DFT results

With DFT (PBEsol), we obtain for trigonal ZnMg$_{3}$Ge$_{2}$O$_{8}$ (P-3m1, trigonal) an effective mass of electrons of 0.32 m₀.
With DFT (PBE), we obtain for the monoclinic ordered TiSi$_{0.5}$Ge$_{0.5}$ (010) surface (C2/m, monoclinic) (3.7 Å film) a surface energy γ of 1.6 J/m2.
With DFT-LDA, we obtain for a neutral In monovacancy (site 2 of 2) in In2GaAlO6 (R3, no. 146) (40-atom cell) a total magnetic moment per cell of 3 μB and a largest atomic spin magnetic moment of 0.481 μB.
Calculations on the orthorhombic MoW$_{2}$Nb (010) surface (Imm2, orthorhombic) (6.8 Å film) with PET-OMAD-S (machine-learned potential) yield a surface energy γ of 3.1 J/m2.
Calculations on monoclinic Ga$_{2}$In$_{2}$AsN$_{3}$ (Pm, monoclinic) with r2SCAN meta-GGA yield a N(E) within ~0.4 eV of E$_{F}$ of 0.102 states/eV per atom.
Calculations on the (10-11) surface of A-type Lu2O3 (P-3m1) (8.1 Å film) with DFT (PBEsol) yield an electron affinity of 2.2 eV. As measured, Lu2O3 (Ia-3) has an electron affinity of 2 eV.
Calculations on a Zr dopant on a Hf site in MoSi2-type CuHf$_{2}$ (I4/mmm, tetragonal) (under -0.8% of biaxial strain in the (001) plane, 5.56% Zr) with DFT (PBEsol) yield a N(E) within ~0.4 eV of E$_{F}$ of 0.590 states/eV per atom.
Calculations on the 4H hexagonal Ag (0001) surface (11.8 Å film) with LDA (VWN) (remark: doubtful: it includes the strain energy of another functional's geometry) yield a surface energy γ of 1.1 J/m2. When Ag (Fm-3m) is measured, the mean surface energy is 1.14 J/m² (crystal-vapour).
With DFT (PBEsol), we obtain for the (001) surface of MnP-type CrP (Pnma) (8.8 Å film) (remark: doubtful) an average distance from each atom to its closest neighbor of 2.277 Å, a film thickness (nucleus to nucleus) of 7.963 Å and a minimum atomic pair distance r$_{min}$ of 2.251 Å.
Calculations on Na4BrCl3 (Pm-3m) with DFT (PBEsol) yield a highest Gamma-point phonon wavenumber of the calculated cell of 196.6 cm-1 and an energy of mixing ΔE$_{mix}$ (reference states: NaCl and NaBr, both in space group Fm-3m) of 9.266 meV/atom.
Calculations on a Co dopant on a Ga site in rhombohedral ordered Sc$_{0.75}$Ga$_{0.25}$N (R-3m, rhombohedral) (1 in 4) with r2SCAN meta-GGA yield a calculated largest energy gap near the Fermi level of 0.919 eV and a calculated E$_{gap}$ (HOMO-LUMO) of 0.919 eV.
With vdW-DF-C09, we obtain for the orthorhombic AgCa (100) surface (Cmcm, orthorhombic) (8.2 Å film) a workfunction of 2.2 eV.